Simulation summary

| Compound | Symmetry | Case | experiment | Functional | Result |
|---|---|---|---|---|---|
| hexagonal Zr5CSb3 | P6_3/mcm | no spin | - | DFT-r2SCAN | E_form -0.9 eV per atom |
| 211 MAX phase Nb2AlC | - | - | density 6.44 g/cm³ (ceramic) | DFT-r2SCAN | density ρ 6.41 g/cc; signed distance to the hull of all other phases (positive above) 1 meV per atom; cohesive energy 6.61 eV per atom; electronic DOS g(E_F) 0.39 per eV per atom |
| monoclinic Ca2Fe7O11 | C2/m | - | - | r2SCAN+U+rVV10 | mean atomic volume 11 Å³ per atom |
| cubic TlY3O6 | Ia-3 | carriers: electrons | - | DFT-HSE06 | HSE06 electron effective mass along the lightest direction 0.37 m_0; m_e* (HSE06, heaviest direction) 0.37 m_0; assured HSE06 electron DOS effective mass 0.36 m_0; HSE06 Fermi surface complexity factor for electrons 1; assured n-type complexity factor calculated with the HSE06 hybrid functional 1; smallest HSE06-calculated vertical energy difference between the electron band and the next band near the CB edge 2.08 eV |